According to ωB97X-D3(BJ), the product complex of the gas-phase reaction Hf(CH3)2Cp2 + SiH(NH2)3 → HfH(CH3)Cp2 + Si(CH3)(NH2)3 (singlet; second reactant: a molecular model of a hydride on nitride; surface modeled: silicon nitride) has a Hf–C separation for the bond that undergoes scission in the reaction of 4.28 Å, a Mayer bond order (MBO) of the Hf–C bond cleaved during the reaction of 0.00, a Si–H separation for the bond that undergoes scission in the reaction of 3.28 Å, a Mayer bond order (MBO) of the Si–H bond cleaved during the reaction of 0.00, a hafnium–hydrogen distance for the bond that the reaction forms of 1.88 Å and a Mayer bond order for the hafnium–hydrogen bond established in the course of the reaction of 0.92.

According to B2GP-PLYP-D3(BJ)//ωB97X-D3(BJ), the process e⁻ + InF(OH) → InF⁻ + OH (DEA, gas phase) (remark: not checked against measurements) has a thermodynamic threshold energy at 0 K of 1.26 eV.

According to rev-vdW-DF2, the reaction NbI₅(gas) + 13/4 SiH₂Cl₂(gas) ⟶ NbSi₂(solid) + 5/4 SiI₄(gas) + 13/2 HCl(gas) (remark: this method missed its lab check, putting depositions too far uphill) has an electronic reaction energy ΔEr of 3.09 eV, a reaction free energy at 200 °C with each gas at 1 bar of 1.06 eV, a reaction free energy at 300 °C with each gas at 1 bar of 0.66 eV and a reaction free energy at 400 °C with each gas at 1 bar of 0.26 eV.

At the hybrid DFT (HSE06) level, the fluorine-fluorine pair (Fᵢ–Fᵢ) in monoclinic InGaZnO₄ (P2/m, monoclinic) (cations ordered, energetically most favourable configuration at each charge) (remark: not checked against measurements) shows a V_rel (q = 0) of 18.4 Å³, a biaxial strain coefficient of the formation energy, (001) plane, tensile strain positive, charge state q = 0 of -303 meV/% and a ∂E_form/∂ε for [100] uniaxial loading with free lateral relaxation, tensile strain positive, charge 0 of -50 meV/%.

At the DD-PBE0 on HSE06 geometries level, C on O's site in HfO2 (Pca21) (charge -1, spin 1/2, on the O site with 4 Hf at a mean 2.18 Å, about C1 symmetry) (remark: the electron may be partly the host's own) shows a spin population summed over all C atoms of 0.67 electrons, a spin population summed over all Hf atoms of 0.13 electrons and a spin population summed over all O atoms of 0.20 electrons.

At the ωB97X-D3(BJ) level, gaseous HfCl2(NEtMe)⁻ (singlet, anion of: dichloro(ethylmethylamido)hafnium) shows a central atom–ligand distance d(Hf–Cl) of 2.413 Å, a d(Hf–N) of 2.036 Å, an angle Cl-Hf-Cl of 143 °, a Cl-Hf-N bond angle (min.) of 107 ° and a largest Cl–Hf–N bond angle of 110 °.

According to r2SCAN + Boltzmann transport with a constant mean free path, orthorhombic Y₂Ni₂Sn (Immm, orthorhombic) (r²SCAN geometry, a < b < c setting) (remark: this method missed its lab check; a component's sign depends on the scattering that is assumed; the bands' parts of the mean Hall coefficient nearly cancel, so unequal scattering could change even its sign) has an ordinary RH (B ∥ a, B → 0, 295 K) of -1.85 ×10⁻¹⁰ m³/C, a weak-field ordinary Hall coefficient at 295 K with the magnetic field along the b axis of -3.04 ×10⁻¹⁰ m³/C, a RH (ordinary, B → 0, B ∥ c, T = 295 K, negative if electron-like) of 0.595 ×10⁻¹⁰ m³/C and a direction-averaged ordinary low-field Hall coefficient RH at 295 K (negative for electrons) of -1.43 ×10⁻¹⁰ m³/C.

According to CCSD(T)//ωB97X-D3(BJ), the gas-phase dissociative electron attachment e⁻ + Co(O)H2 → CoH2⁻ + O (remark: not checked against measurements; some of this molecule's thresholds have a large triples correction; spin-contaminated; a species has a lower, rearranged form; the neutral has a lower form) has a thermodynamic threshold energy at 0 K of 1.97 eV.

At the DFT (r2SCAN) level, H-decorated O vacancy near the interface of amorphous HfO₂ on amorphous In₃GaZn₂O₈ (5.1 Å into the a-HfO₂ from interface 1) (remark: one site in one model; the defect moves or rebonds away from this site; a lower structure may be missing; the passivant doesn't stay bonded at the defect; not checked against measurements) shows a defect passivation energy, H₂ molecule reference, mid-gap Fermi level of amorphous In₃GaZn₂O₈ (negative = energy released) of -0.99 eV.

At the transition-state theory on rev-vdW-DF2//r2SCAN+rVV10 level, the etch step (*Ge)GeF3 + HF(g) + H2O(g) → *GeH + GeF4(g) + H2O(g) (HF breaking the last Ge-Ge back bond, with H2O as the proton's relay; once the site has reacted with 2 HF) on (100)-(2×1) Si₀.₅Ge₀.₅ with one H on each dimer atom (1.22 nm^2 surface supercell) (remark: r2SCAN+rVV10 missed its lab check on barriers; one random arrangement of the alloy) shows a lg(k/s⁻¹) at 25 °C, reactant already adsorbed of -21.2, a lg(k/s⁻¹) at 250 °C, reactant already adsorbed of -7.3 and a lg(k/s⁻¹) at 600 °C, reactant already adsorbed of 0.0.

According to r2SCAN ΔSCF on r2SCAN+rVV10 geometries, a C atom (bonded to H, O and C, and to N of the surface) of intact adsorbed butanal on amorphous Si₃N₄ (NH₂: 4.3 nm⁻², NH: 4.3 nm⁻²) (adsorbed at a surface density of 0.86 × 10¹⁴ per cm²) (remark: not checked against measurements; one small patch, and a learned potential made the glass; the surface is metastable, as it has a lower form; at best metastable, as a reacted form is lower) has a core-level C 1s binding-energy shift (relative to C bonded to H, O and C in gaseous butanal) of -2.50 eV, an initial-state part of the C 1s shift (relative to C bonded to H, O and C in gaseous butanal) of -0.42 eV and a final-state (screening) part of the C 1s shift (relative to C bonded to H, O and C in gaseous butanal) of -2.08 eV.

According to optB88-vdW//rev-vdW-DF2, the surface reaction Si₂Cl₆* → SiCl₂SiCl₃* + Cl* on the Si-terminated PtSi(011) surface (axes b < a < c) (remark: the same calculation in rev-vdW-DF2 missed its lab check) has an activation energy from the adsorbed reactant of 0.46 eV and a transition-state energy relative to the gas-phase reactant of -0.21 eV.

According to harmonic transition-state theory on optB88-vdW//rev-vdW-DF2, the reaction C6H6* → cyclo[CCHCHCHCHCH]* + H* on Si-terminated TiSi(210) (axes b < c < a) (remark: the same calculation in rev-vdW-DF2 missed its lab check on barriers) has a log10 k_fwd (s⁻¹) at 200 °C of 1.4, a log10 k_fwd (s⁻¹) at 300 °C of 3.4, a log10 k_fwd (s⁻¹) at 400 °C of 4.8, a log10 of the reverse rate constant in s⁻¹ at 300 °C, per site at unit coverages of 5.4 and a log10 of the fraction of gas-phase collisions with the surface that lead to reaction at 300 °C of -5.9.

At the rev-vdW-DF2 with spin-orbit coupling level, a 4-layer stack of BN in Ab Bc Cb Bc stacking (stacking written from the bottom layer up, anion sites capitalized) (remark: not checked against measurements) shows an absolute K-point VBM position (referenced to the vacuum above) of -5.900 eV, a fraction of the VBM state localized on layer 1 from the bottom of 100 %, a fraction of the VBM state localized on layer 2 from the bottom of 0.00 %, a fraction of the VBM state localized on layer 3 from the bottom of 0.00 %, a fraction of the VBM state localized on layer 4 from the bottom of 0.00 % and an E_CBM(M) − E_vac (top side) of -1.786 eV.

According to HSE06 (partly with r2SCAN force constants) + T-matrix and Boltzmann transport, a phosphorus atom occupying a gallium lattice site (P_Ga) in corundum-type Ga₂O₃ (direction-averaged, at a neutral defect density of 1e20 cm^-3) (remark: the same calculation in r2SCAN missed its lab check) has a lattice thermal conductivity at 300 K with defect scattering from the mass difference only of 14.4 W/m·K and a lattice thermal conductivity at 300 K with defect scattering from force-constant changes only of 12.7 W/m·K.

According to DFT (r2SCAN), 4H-SiC (P63mc) at a substitutional Sb doping level of 7.6×10²⁰/cm³ (1.56% of C lattice sites) (neutral dopant in a periodic supercell, hexagonal site with 4 Si neighbors, undoped r2SCAN lattice parameters, 3m site symmetry, without SOC) (remark: the same calculation in HSE06 missed its lab check; another form is close in energy, and other methods may prefer it) has a rigid-band electron optical effective mass of the undoped host at equal carrier density of 0.420 m_0 and an unscreened plasmon energy of the undoped host at matched electron density in the rigid-band approximation (RBA) of 1.57 eV.